Computed values

We ran ωB97M-V//ωB97X-D3(BJ) on gaseous Zr(NCO)4 (name: tetrakis(isocyanato)zirconium) and found that its contribution of nitrogen 2p atomic orbitals to the molecular orbital that loses an electron on vertical ionization is 63 %, its contribution of oxygen 2p atomic orbitals to the molecular orbital that loses an electron on vertical ionization is 33 % and its root-mean-square (RMS) radius of the orbital from which the electron is removed in vertical ionization is 2.9 Å.